- InP/In₀.₅Al₀.₅As₀.₅₆₂₅P₀.₄₃₇₅ heterojunction, pseudomorphic on InP(001): HSE06 + SOC band offset CBM(In₀.₅Al₀.₅As₀.₅₆₂₅P₀.₄₃₇₅) − CBM(InP) 0.405 eV, band offset VBM(InP) − VBM(In₀.₅Al₀.₅As₀.₅₆₂₅P₀.₄₃₇₅) -0.068 eV, calculated band gap of InP 1.384 eV, calculated band gap of In₀.₅Al₀.₅As₀.₅₆₂₅P₀.₄₃₇₅ 1.721 eV
- Ni5Ga3 on InAlP2(001): r²SCAN energy per unit interface area 0.78 J m-2